First-principles data

With transition-state theory on rev-vdW-DF2//r²SCAN+rVV10, we obtain for the reaction Si2Cl6 → Si(SiCl3)Cl2* + Cl* at a full inhibitor layer of aniline (bound by aniline → C6H6N* + ½ H2; 5.4 per nm²) on clean Cu(111) (supercell area 1.48 nm², p_gas = 10 Pa) (remark: not checked against measurements; a surface atom is drawn up, over an unknown barrier; from a constrained structure, not a true saddle; its electronic state is in doubt; the final products' energy is unknown; with estimated vibrations) a log10(r_net / s⁻¹) per site at 250 °C, competing reactions neglected of -26.0, a log10(r_net / s⁻¹) per site at 400 °C, competing reactions neglected of -20.2 and a log10(r_net / s⁻¹) per site at 550 °C, competing reactions neglected of -16.5.
Calculations on tetrakis(ethylmethylamido)hafnium adsorbed on pristine NiAl(110) (supercell area 0.92 nm², p_gas = 10 Pa) with transition-state theory on optB88-vdW//r²SCAN+rVV10 (remark: not checked against measurements; crowded by its periodic images) yield a log₁₀ of the equilibrium fractional surface coverage of the undissociated molecule at 250 °C, reactions excluded of 0.0.
Calculations on bis(cyclopentadienyl)nickel adsorbed on amorphous SiO2 with 4.1 OH per nm² (1.45 nm² cell) with r²SCAN+rVV10 (remark: not checked against measurements; one patch of a glass that a learned potential made; the slab has a lower form) yield a non-dissociative adsorption energy (negative if bound) of -0.85 eV.
Calculations on the reaction Y(MeCp)3 → Y(MeCp)2* + MeCp* (Y(MeCp)3 = tris(methylcyclopentadienyl)yttrium) at a full inhibitor layer of aniline (bound by aniline → C6H6N* + ½ H2; 4.5 per nm²), less one molecule per cell, on pristine TiN(100) (supercell area 1.78 nm², p_gas = 10 Pa) with transition-state theory on r²SCAN+rVV10 (remark: not checked against measurements; a surface atom is drawn up, over an unknown barrier; from a constrained structure, not a true saddle; the final products' energy is unknown; with estimated vibrations) yield a log10(r_net / s⁻¹) per site at 150 °C, competing reactions neglected of -76.9, a log10(r_net / s⁻¹) per site at 250 °C, competing reactions neglected of -62.7 and a log10(r_net / s⁻¹) per site at 350 °C, competing reactions neglected of -53.0.